Computed values

In$_2$ThCl$_6$ [P2$_1$/c, No. 14]; r2SCAN + spin-orbit coupling; SOC-induced valence-band spin splitting 0.00 meV; valence-band linear Rashba/Dresselhaus spin-splitting coefficient 0.00 eV Å; energy separation of the spin-split conduction bands 0.00 meV; spin-splitting parameter α of the conduction band 0.00 eV Å
CuMnTeS [R3m, No. 160]; r²SCAN; bulk modulus 59 GPa
kesterite Cu$_2$ZnGeSe$_4$; r2SCAN shifted to the HSE06 gap; calculated E$_{onset}$ − E$_g$ 0.07 eV; photon energy hν at the 10 per micron onset of direct absorption 1.89 eV; absorption coefficient at 589 nm from direct transitions 21 per μm; limiting efficiency of a 0.5-micrometre-thick solar cell based on the direct absorption spectrum 30.5 %
Rb$_2$CdU$_2$Te$_6$ [C2/m, No. 12]; r2SCAN+rVV10; electron m* (∥ b) 1.5 m0; a-axis electron effective mass 1.7 m0